First-principles data

## Cr4SnSe8 (R-3m), neutral Se vacancy (site 2 of 2), 26-atom cell
PBEsol+DMFT results
largest lasting magnetic moment of any d shell in the paramagnetic regime: 3.174 Bohr magnetons
maximum instantaneous local moment of a d shell: 3.433 Bohr magnetons

## YInN2 (Pmmm)
PBEsol results
heat of formation: -0.88 eV atom⁻¹